Computed values

Formula & Space group & Case & Functional & Formation energy [eV per atom] & measured \\
\hline
NaOsWO6 & R3 & - & HSE06 & -1.63 & - \\
Al3LaC3 & No. 194 & - & r²SCAN & -0.26 & - \\
ScFe2SbS5 & No. 12 & - & HSE06+D3 & -1.10 & - \\
Mn7VC & No. 123 & - & r²SCAN & -0.09 & - \\
La2HfO2(AsO4)2 & Pbcn & no spin & r2SCAN+rVV10 & -2.87 & - \\
BiLaS3 & No. 11 & - & r2SCAN+rVV10 & -1.46 & - \\
Nb2Sr3As4 & No. 62 & - & r²SCAN & -0.97 & - \\
WFeSi2 & P4/nmm & - & r²SCAN & -0.10 & - \\
HfSc3H8 & No. 166 & - & r²SCAN & -0.71 & - \\
Al2ZrN3 & Cmc21 & - & r²SCAN & -1.46 & - \\
TiGeMoS4 & P321 & - & r2SCAN+rVV10 & -0.98 & - \\
Ba2Hg6Sc3CrRu4O24 & R-3 & - & r2SCAN+rVV10 & -1.76 & - \\
ZnCdMgO3 & No. 36 & - & r²SCAN & -1.90 & - \\
ZnRu2Ba2Sb4 & No. 107 & - & r²SCAN & -0.61 & - \\
Tc4Os3Al & P4/mmm & - & r²SCAN & -0.07 & - \\
AlCuBPN4 & No. 82 & - & r²SCAN & -0.78 & - \\
Rh4O3 & No. 13 & - & r²SCAN & -0.54 & - \\
CoNiPd4Si3 & Amm2 & - & r²SCAN & -0.52 & - \\
ScGeBO5 & No. 2 & - & r²SCAN & -2.68 & - \\
MnFeSe2I & I-42d & - & r2SCAN+rVV10 & -0.54 & - \\
spinel ZnFe2O4 & Fd-3m & - & r2SCAN+U & -1.71 & formation enthalpy -1188.1 kJ/mol (franklinite, 298.15 K) \\
Pt2TaB & No. 129 & - & r²SCAN & -0.40 & - \\
Ni4CoZr & No. 186 & - & r²SCAN & -0.25 & - \\
CuPdMg & No. 62 & - & r²SCAN & -0.37 & - \\